First-principles data

We ran LDA on Ge2SiC (space group R3m) and found that its volume is 18 Å³ per atom.
We ran r2SCAN on W2PdNi (space group #47) and found that its volume is 14 Å³ per atom.
We ran PBE on ScZr3Si4 (space group Imm2) (+1% biaxial strain in the (001) plane) and found that its volume is 18 Å³ per atom.
When Li2IrOsO6 (space group #148) is calculated with SevenNet-0 (machine-learned potential), the volume is 10 Å³ per atom.
When PdNi3Si4 (space group #6) (+1% axial strain in the [001] direction) is calculated with PET-OMat-S (machine-learned potential), the volume is 13 Å³ per atom.
When Al5PAs4 (space group R3m) is calculated with PBEsol, the volume is 22 Å³ per atom.
We ran PET-MAD-S 1.6 (machine-learned potential) on TiWN2 (space group #187) (ordering with P-6m2 symmetry, 8% of pairs unlike) and found that its volume is 10 Å³ per atom.
When PtCoSi (space group #216) is calculated with PET-OMat-S (machine-learned potential), the volume is 14 Å³ per atom.